Within r²SCAN, an O atom (bonded to 2 In, 1 Ga and 1 Zn; 2.63 Å from the defect) at an O vacancy holding one H (charge -1; as H on metal; the missing O was bonded to 3 In; nearest metals In at 1.9 Å, In at 2.2 Å, In at 2.4 Å, In at 2.5 Å and Ga at 3.6 Å) in amorphous multicomponent oxide with In, Ga and Zn cations in a mole ratio of 5:1:6 (remark: such values missed their lab check; a learned potential made the glass; it may ionize in a larger cell; metals trap two of the electrons, and in HSE06 such forms are almost never as stable as charge +1; includes a lasting rearrangement of the glass) is found to have a ¹⁷O quadrupolar coupling constant C_Q of 1.81 MHz and an electric field gradient asymmetry parameter of 0.82.

An O atom (of a hydroxyl; neighbours In at 2.08 Å (which has 6 O), In at 2.20 Å (5 O); H at 0.971 Å; 0.97 Å from the defect) at interstitial H (charge +1; as a hydroxyl; nearest metals Ga at 2.4 Å, Zn at 2.5 Å, In at 2.5 Å, Zn at 2.7 Å and In at 2.7 Å) in amorphous multicomponent oxide with In, Ga and Zn cations in a mole ratio of 4:2:3 was studied in LAK on r²SCAN geometries (remark: such values missed their lab check; a learned potential made the glass; the sign means little, as η is near 1), where its ¹⁷O quadrupolar coupling constant C_Q equals -6.62 MHz and its electric field gradient asymmetry parameter equals 0.97.